- substitutional carbon (C_O) near the interface in an amorphous SiO<sub>2</sub>-on-InGaZnO<sub>4</sub> stack, both layers amorphous, distance from interface 2 into the amorphous InGaZnO<sub>4</sub>: 2.2 Å: HSE06 (remark: one site in one model; one charge is only metastable; the glass itself may hold the carrier; includes a wider rearrangement of the stack; an unsure charge correction; this method missed its lab check) +6/+4 trap level above the valence band edge of amorphous InGaZnO<sub>4</sub> 3.52 eV, +6/+2 trap level above the valence band edge of amorphous InGaZnO<sub>4</sub> 3.18 eV